{"compound": "HCO on CH₂CHCH₂/Ir(111) at a precoverage of 2.9 CH₂CHCH₂/nm²", "system": "surface cell area 1.03 nm²", "method": "rev-vdW-DF2", "shortest adsorbate-to-substrate C–Ir bond distance [Å]": 1.94, "shortest adsorbate-to-substrate O–Ir bond distance [Å]": 2.20, "adsorbate C–H bond length [Å]": 1.11, "adsorbate C–O bond length [Å]": 1.27}